Calculated properties

Crystal, Symmetry, System, Functional, Compression modulus [GPa]
delafossite AgAlO2, R-3m, under 6 GPa, DFT-PBEsol, 198
calcium thorium fluoride CaThF6, Fm-3m, -, DFT-PBEsol, 54
Ti2TaMo3 intermetallic, P4mm, -, DFT-PBEsol, 194
hafnium tantalum carbide HfTa2C2, Immm, -, PET-OMAD-S (machine-learned potential), 218
BeZn5S3Te3, P3m1, -, PET-OMAD-S (machine-learned potential), 60
ordered Sc1.5Ga0.5YN3, P3m1, -, DFT-PBEsol, 148
potassium lithium tin selenide K2Li2SnSe4, C2/m, -, DFT-PBEsol, 30
indium aluminum antimonide In6AlSb7, I-4m2, -, PET-MAD-S 1.6 (machine-learned potential), 45